When unstrained HgTe (F-43m) is measured, the shear modulus is 14.6 GPa (290 K, Hill average from single-crystal stiffnesses) and the Young's modulus is 39.4 GPa (290 K, Hill average from single-crystal stiffnesses). We ran PBEsol on wurtzite HgTe (space group P63mc) (on the lattice of CdTe) and found that its polycrystalline shear modulus in the Voigt-Reuss-Hill approximation is 13.36 GPa, its Young's modulus (Voigt–Reuss–Hill average) is 36.41 GPa, its C11 is 62.84 GPa, its C12 is 38.66 GPa, its C13 is 29.79 GPa and its C33 is 75.11 GPa.
When Ge1 S4 Tl2 (space group C2/m) is calculated with PET-MAD-S 1.6 (machine-learned potential) (remark: without LO-TO splitting), the maximum zone-center phonon frequency (no LO-TO splitting) is 300 cm⁻¹.